Simulation summary

crystal  space group  theory  heat of formation [eV/atom]  measured
PbV2Cl6  P-31m  r²SCAN+U+rVV10  -1.51  -
Mg3HfCu8  P3m1  r2SCAN  -0.14  -
Ca2PdCuAl4  Amm2  r2SCAN  -0.53  -
NbAlB3  Cmcm  r2SCAN  -0.40  -
Mg12RhCu6  Im-3  r2SCAN  -0.08  -
ZrPd6Pt2  C2/m  r2SCAN  -0.45  -
Ta7Mo5  Cmmm  r2SCAN  -0.12  -
KS2  I-42d  r²SCAN+rVV10  -0.82  K2S4 (phase not stated): formation enthalpy -113 kcal/mol (298 K)
CaRh2Al8  Pbam  r2SCAN  -0.64  -
LiPuO2(AsO4)  P-1  r2SCAN  -2.18  -
Ti5VGa2  P-4m2  r2SCAN  -0.32  -
Sr2CaPd4Ga3  P-4m2  r2SCAN  -0.72  -